Simulation summary

Nb₄O₅ (niobium oxide) in P4₂/nmc, (001) slab, 4.8 Å thick by PBEsol => surface energy γ 2.20 J m-2
AlB2-type MgB₂ (101̄1) surface, 6.3 Å thick by SevenNet-l3i5 (machine-learned potential) => surface energy γ 1.64 J m-2